Computed values

| Compound | Symmetry | Case | Functional | Q_Bader(Ta), q = +2 [e] | Q_Bader(Ta), q = +1 [e] | Q_Bader(Ta), q = 0 [e] | Q_Bader(Ta), q = -1 [e] |
|---|---|---|---|---|---|---|---|
| luzonite Ga0.75Al0.25As | P-43m, No. 215 | interstitial tantalum atom, an ordered alloy | r2SCAN | 1.00 | 0.88 | 0.70 | 0.60 |